First-principles data

When a (010) slab of monoclinic barium silver bismuth telluride (BaAgBiTe3) (space group P21/m) (9.0 Å thick film) is calculated with LDA, the ionization energy is 4.90 eV.
We ran HSE06 on a S-on-C substitution (SC) in monoclinic iron cobalt gallium carbide (Fe2CoGaC) (space group P2/m) (1 out of 6) (remark: doubtful) and found that its substitution energy is 0.07 eV.
When a neutral N vacancy (site 4 of 5) in Hf8CN7 (space group P2/m) (32-atom cell, from the pure elements) is calculated with r2SCAN+D3(BJ)+SOC (remark: doubtful: it includes the strain energy of another functional's geometry), the defect formation energy is 3.77 eV.
We ran LDA on tetragonal Ir3Pt intermetallic (space group P4/mmm) and found that its density of states within about 0.4 eV of the Fermi level is 1.068 states/eV per atom.